MS-PBEl run on (110)-oriented intermetallic TaPdZn2 surface (P4/mmm), 8.1 Å film finished: density of states N(E) averaged over approximately EF ± 0.2 eV = 0.613 states/eV per atom
optB88-vdW run on ZrPt7Si2 (I4/mmm), (100) surface, 6.0 Å film finished: density of states N(E) averaged over approximately EF ± 0.2 eV = 0.590 states/eV per atom
r2SCAN+D3(BJ) run on Hf3Ta2Se10 (C2/m), sheet, 1 layer finished: density of states N(E) averaged over approximately EF ± 0.2 eV = 0.310 states/eV per atom
DFT (PBEsol) run on magnesium cadmium tin selenide MgCd2Sn2Se5 (R3m) finished: density of states N(E) averaged over approximately EF ± 0.2 eV = 0.057 states/eV per atom